crystal  space group  system  functional  remark  result
bulk InSb (F-43m) in which 6.25% of the antimony sites are occupied by tellurium (impurity density 9.0×10²⁰ cm⁻³)  -  ordered doping with neutral centers, lattice parameters constrained to undoped r2SCAN+rVV10 values, excluding spin-orbit coupling  HSE06 on r2SCAN geometries  this method missed its lab check  rise of the absorption edge (undoped host with as many electrons in rigid bands) 1.222 eV; optical effective mass (undoped host with as many electrons in rigid bands) 0.201 m_e; unscreened plasma energy (undoped host with as many electrons in rigid bands) 2.49 eV
clean θ-TaN(0001) (Ta-terminated)  -  ordered monolayer of the carboxylic acid C11H5F17O2 (R-COOH → RCOO* + ½ H2, R = 1H,1H,2H,2H-perfluorodecyl), coverage 2.69 molecules nm⁻², 1 per surface cell  r2SCAN+rVV10 on rev-vdW-DF2 geometries  not checked against measurements; the uncoated surface has a lower, rebuilt form; a carboxylate has bent over, and binds through its carbon too  reaction energy per molecule (from the uncoated surface and the gas, negative if favourable) -4.62 eV
P diffusion along the (10-11)[1-210] symmetric tilt grain boundary in hcp Ru  -  -  RPBE  the same calculation in r2SCAN missed its lab check  energy of the substitutional P above the most stable state of P there 0.00 eV; energy of the pair of substitutional P and a vacancy on Ru sites above the most stable state of P there 1.56 eV; energy of the P interstitial or interstitialcy above the most stable state of P there 1.77 eV
low-cristobalite SiO2(101) (single-silanol coverage: 4.9 nm⁻²)  -  band of the O-H stretch of weakly hydrogen-bonded OH bonded to Si (2 modes per cell) at the reacting site before the step Zn-O-H* + HfCl4 → Zn-O-HfCl3* + HCl (earlier: ZnMe2 binds at O-H and loses Me as CH4, then H2O replaces the grafted group's Me with OH, releasing CH4), 1.6 nm² supercell  PBEsol  not checked against measurements; rough, from few k-points  infrared intensity (per cell, summed over both in-plane directions) 1100 km/mol
hydroxylated (0001) surface of α-Al2O3 with a bridging OH density of 15.3 nm⁻²  -  surface O atom (bonded to 2 Al, and to N of the adsorbate; accepting an H bond from O; level with the adsorbate-free surface's top heavy atom) beside reacted atomic N (turned into NH (with H from the slab, on O)), coverage 0.73 × 10¹⁴ cm⁻²  r2SCAN+rVV10  other products may be lower  shortest bond length O-Al 1.85 Å; longest bond length O-Al 1.96 Å; bond length O-N (to the adsorbate) 1.35 Å; hydrogen-bond length from H to its acceptor (accepted from O) 2.20 Å
near-interface oxygen vacancy in a-HfO2/a-Al2O3  -  5.0 Å deep in the a-Al2O3 layer measured from interface 1, bonded to 3 Al  HSE06  one site in one model; a metastable level; includes a wider rearrangement of the stack; not converged with the cell's size; an unsure charge correction; this method missed its lab check  transition level above valence band of amorphous HfO2 (+1/0) 3.24 eV; transition level below conduction band of amorphous HfO2 (+1/0) 2.32 eV; transition level above valence band of amorphous Al2O3 (+1/0) 3.20 eV; transition level below conduction band of amorphous Al2O3 (+1/0) 2.24 eV
MoP  P-6m2  Fe migration by the vacancy mechanism, on Mo's site, paired with a vacancy of Mo  optB86b-vdW on r2SCAN geometries  not checked against measurements; activation energies built on it missed their lab check  migration barrier (within the (001) plane) 3.77 eV; upper bound on the migration barrier (in all three dimensions) 5.28 eV; top of the highest hop in which the guest moves (above the lowest guest-vacancy pair) 1.75 eV
beta-Ga2O3  #12  Si_Ga-Be_Ga complex, charge 0, on the Ga site with 4 O at 1.84 to 1.87 Å, atom: O with 1 Si at 1.64 Å, 1 Be at 1.78 Å and 1 Ga at 2.02 Å, 1.6 Å from the defect  r2SCAN  -  Bader charge of O (ground state) -1.57 e; change in the Bader charge of O (from the perfect crystal) -0.27 e
CH3CH2CH3* → CH3CH2CH2* + H* on Si-terminated ZrSi2(021) (c < a < b)  -  -  harmonic transition-state theory on RPBE//rev-vdW-DF2  the barrier may be too low, as DFT didn't follow the whole path  log10 of the backward rate constant in s⁻¹ (300 °C, per site at unit coverages) -4.2; log10 of the reaction probability per collision from the gas (300 °C) -18.0
initially bare Si0.5Ge0.5(100), with buckled dimers (p(2×2)), after adsorbing 13.1 O per nm²  -  reaction 1/2 O2(g) → O(surface), 1.23 nm² cell  rev-vdW-DF2//r2SCAN+rVV10  r2SCAN+rVV10 missed its lab check on metals; a rebuilt layer, which a real surface needn't reach; one random arrangement of the alloy  mean reaction energy (from zero up to this coverage) -4.00 eV; mean reaction energy (from 9.8 per nm² up to this coverage) -3.99 eV
adsorbed tungsten cluster of 4 atoms on clean NiAl(110)  -  before reaction with the surface  RPBE  the same calculation in r2SCAN+rVV10 missed its lab check  energy of the heaped or upright form less the flat-lying form 1.23 eV
bare, unpassivated (-111) surface of the monoclinic polymorph of HfO2  -  Cl atom (in Cl2Si; bonded to Si, and to Hf of the surface) of the adsorbed product of the step SiCl3* → SiCl2* + Cl* (earlier: Si2Cl6 dissociates at its bond to SiCl3; SiCl3 = trichlorosilyl), coverage 0.76 × 10¹⁴ cm⁻²  HSE06 ΔSCF on r2SCAN+rVV10 geometries  not checked against measurements; the product may have lower forms  core-level Cl 2p3/2 binding-energy shift (relative to Cl bonded to Si in gaseous Si2Cl6) -0.99 eV
MgO  Fm-3m  Ti on Mg's site next to a vacancy of Mg, in its lowest form at each charge  r2SCAN  the supercell may bias an open shell's anisotropy; not checked against measurements  lowest principal value of the elastic dipole (positive if it expands the crystal) (charge -1, Fermi level at the valence band top) 2.0 eV; middle principal value of the elastic dipole (positive if it expands the crystal) (charge -1, Fermi level at the valence band top) 2.6 eV; highest principal value of the elastic dipole (positive if it expands the crystal) (charge -1, Fermi level at the valence band top) 4.5 eV
zircon-type ZrSiO4  -  H_i-La_Zr complex, lowest-energy configuration for each charge state  HSE06  not checked against measurements  relaxation volume (charge +2, Fermi level at the valence band top) 20.0 Å³; relaxation volume (charge +2, Fermi level at the conduction band bottom) 28.8 Å³
GaN(10-10) (bare)  -  band of the antisymmetric Ga-N stretch of N bonded to three Ga and Mo (the 3rd highest in wavenumber of 3 such; one mode per cell) at the reacting site after the step MoO2Cl2 → MoO2Cl* + Cl*, 1.0 nm² supercell  PBEsol  not checked against measurements; the product may have lower forms; rough, from few k-points  infrared intensity (per cell, summed over both in-plane directions) 540 km/mol
ceria (CeO2)  #225  Ni_Ce center, under the most favourable growth conditions for the dopant, Δμ_Ni = -1.31 eV and Δμ_Ce = -8.97 eV relative to the elemental phases  r2SCAN with HSE06 band edges  not checked against measurements  formation energy with Fermi level at valence band top (charge +5) -1.95 eV; formation energy with Fermi level at valence band top (charge +4) -0.85 eV; formation energy with Fermi level at valence band top (charge +3) -0.44 eV; formation energy with Fermi level at valence band top (charge +1) 2.05 eV; formation energy with Fermi level at valence band top (charge 0) 3.98 eV; formation energy with Fermi level at valence band top (charge -1) 4.94 eV
bare Mo(110)  -  band of the W-C stretch of C bonded to three Mo, O and W (one mode per cell) at the reacting site after the step W(CO)6 → W(CO)5* + CO*, 1.1 nm² cell  rev-vdW-DF2  not checked against measurements; the product may have lower forms  infrared intensity (per cell, field normal to the surface) 0.0 km/mol
amorphous phase of Y2O3  -  reaction Y-O + NH3 → Y-NH2 + H-O of one molecule with one Y-O bond, one bond selected for low E_TS, r = 2.19 Å, CN(attacked Y) = 6 O, CN(leaving O) = 3 Y, θ(Y–O–Y) = 113° and 124° relative to the bond  PBE0-D3(BJ) on r2SCAN+rVV10 geometries  barely checked against measurements; a learned potential made the glass; other bonds change too; probably about 0.2 eV too low, to judge by coupled cluster on molecules; the search is unsure in glasses with a metal; the attacked bond doesn't fully break  activation barrier (from the molecule's lowest state beside the bond) 0.26 eV
single Ca atom on suspended single-layer 1T-HfS2 with one V_S in the top face  -  adsorbed state reached from the upper face, periodic substrate layer of 47 atoms  r2SCAN+rVV10  the spin state depends on the k-mesh  highest filled level relative to the vacuum (on the atom's side) -4.20 eV; lowest empty level relative to the vacuum (on the atom's side) -4.09 eV
monoclinic ordered Sc0.125Al0.875N  #8  Ca_Al center, alloy with ordered site occupancy, 2a crystallographic site with 4 adjacent nitrogen atoms, 1.91 Å away on average  HSE06  not checked against measurements  zero phonon line (electron capture at charge 0) 4.31 eV; relaxation energy (electron capture at charge 0) 0.76 eV; mean phonon energy (electron capture at charge 0) 74 meV; lower bound on the Huang Rhys factor (electron capture at charge 0) 10.2; classical barrier to nonradiative capture (electron capture at charge 0) 4.13 eV; emission peak if radiative (electron capture at charge 0) 3.54 eV
adsorbed Si3H8 on the mixed Co/Si-terminated (100) surface of CoSi with an ethylcyclopentadienyl (EtCp) precoverage of 1.9 per nm²  -  1.56 nm² surface supercell  rev-vdW-DF2  this method missed its lab check on clean surfaces; it may split as it lands; an adsorbate has partly split; an adsorbed state may be short-lived; the clean surface's cell may differ in width  change in adsorption energy from the clean surface (positive if weaker) 0.56 eV
interstitial H near the interface of Hf0.5Zr0.5O2/SiO2 on Si(001)  -  0.6 Å into amorphous SiO2 from interface 2 = first SiO2/Hf0.5Zr0.5O2 boundary, +1 state bonded to 1 O, -1 state bonded to 1 Hf  HSE06  one site in one model; one charge is only metastable; the H stays a proton, with its electrons on the stack's own atoms; this method missed its lab check  transition level above valence band of Si (+1/0) 1.32 eV; transition level below conduction band of Si (+1/0) -0.20 eV; transition level above valence band of amorphous SiO2 (+1/0) 4.85 eV; transition level below conduction band of amorphous SiO2 (+1/0) 2.63 eV; transition level above valence band of amorphous Hf0.5Zr0.5O2 (+1/0) 4.43 eV; transition level below conduction band of amorphous Hf0.5Zr0.5O2 (+1/0) 0.88 eV
beta-Si3N4  -  Si_N-Al_Si complex, N site in a shell of 3 Si, mean radius 1.73 Å, charge states 0 and -1 with net moments of 0 μB and 1 μB respectively, the -1 state being metastable  HISS  one charge is never the lowest (negative U); the pair isn't bound at some charges; such values missed their lab check  emission width at 0 K (hole capture at charge -1) 0.43 eV
SiClCH3* → SiCH3* + Cl* on Si/Ti-terminated Ti5Si3(0001)  -  -  RPBE//rev-vdW-DF2  not checked against measurements; the program warned about an electronic state  reaction energy (each species adsorbed separately) -0.91 eV
gaseous ScCl2I  -  name: dichloroiodoscandium  G0W0@ωB97X-D3(BJ)//ωB97X-D3(BJ)  not checked against measurements  binding energy of occupied level 1 (counted from the highest, with levels of like energy grouped) 10.3 eV; binding energy of occupied level 2 (counted from the highest, with levels of like energy grouped) 11.2 eV; binding energy of occupied level 3 (counted from the highest, with levels of like energy grouped) 12.0 eV; binding energy of occupied level 4 (counted from the highest, with levels of like energy grouped) 12.4 eV; binding energy of occupied level 5 (counted from the highest, with levels of like energy grouped) 12.9 eV; binding energy of occupied level 6 (counted from the highest, with levels of like energy grouped) 13.3 eV
hexagonal Al1 C1 Ti2  #194  V_C–P complex, phosphorus with 6 Ti in its first coordination shell  r2SCAN+rVV10 on rescaled r2SCAN geometries  not checked against measurements  binding energy of interstitial P to the vacancy (positive if they attract, without zero-point energy) 1.71 eV; binding energy of interstitial P to the vacancy (positive if they attract, with zero-point energy from r2SCAN) 1.68 eV
a free-standing (110) film of 6 cation layers cut from tetragonal (P42/nmc) Hf0.5Zr0.5O2  -  indexed on a 3.6 × 3.6 × 5.2 Å cell, Hf and Zr in alternate planes, with 1 × (3 O replaced by 2 N) on each face per 26 Å² cell  r2SCAN+rVV10  not checked against measurements; it may have no barrier to the lower form; only metastable  mean bond length of O bound to 3 cations (at the face with the lower vacuum level) 2.13 Å; mean Bader charge of O bound to 3 cations (at the face with the lower vacuum level) -1.35 e
otherwise hydrogen-terminated Ge(110) surface  -  reaction Si2H5* + H* → SiH2* + SiH4(g) (elimination from an adsorbed fragment; the group's SiH3 leaves with the other site's H) at two bonded surface atoms (Ge-Si2H5 and Ge-H), surface cell area 1.36 nm²  RPBE//r2SCAN+rVV10  not checked against measurements  reaction energy (to the separated products, at the best site found) 1.21 eV
InGaZnO4  P2/m  Mg on Zn's site next to a vacancy of Zn, with its cations ordered, net spin 1 μB at charge -1 and 0 μB at charge -2  HISS  one charge is never the lowest (negative U)  mass-weighted displacement ΔQ between the charge states (-1/-2) 4.05 amu^½ Å; largest displacement of an atom between the charge states (-1/-2) 0.28 Å
amorphous In-Zn oxide (In:Zn = 1:2)  -  Zn atom (bonded to 4 O; 3.70 Å from the defect) at an O vacancy with one H 3.9 Å away (charge -1; as H on metal; the missing O was bonded to 1 In and 3 Zn; the metals nearest to the vacant site are In at 1.7 Å, Zn at 1.8 Å, In at 2.4 Å, In at 2.5 Å and Zn at 3.2 Å)  r2SCAN  not checked against measurements; a learned potential made the glass; it may ionize in a larger cell; metals trap two of the electrons, and in HSE06 such forms are almost never as stable as charge +1; includes a lasting rearrangement of the glass; without the cell's charged background, about 0.2 eV higher per unit of positive charge; with the core hole its sign may differ  initial-state Zn 1s binding-energy shift (relative to its element's mean in the defect-free film) -0.24 eV; initial-state Zn 1s binding-energy shift (relative to the same atom without the defect) -0.12 eV
adsorbed SiHI2 on tetragonal MoSi2(112) (Si termination, 8.1 Cl/nm² preadsorbed)  -  1.24 nm² surface supercell  rev-vdW-DF2  the surface itself rearranges; the layer rearranges into a higher form than its reference, and a lower one may exist; the layer has a lower arrangement that the search missed; may include a further rebuilding of the surface  net Bader charge on the adsorbate 0.11 e; work function change on adsorption -0.10 eV; highest harmonic wavenumber of the adsorbate 2141 cm-1
Cl/Si(111) with one Cl atop every surface Si atom  -  one impact of a neutral 25 eV Ar atom, incident along the surface normal, on a trajectory passing 1.72 Å from the Cl atom 2.1 Å above the top and 1.72 Å from the Si atom at the top, substrate at 0 K, depth measured down from the topmost host atom, negative above it  r2SCAN molecular dynamics  one trajectory, not a mean  depth of the projectile (at 210.6 fs) -5.10 Å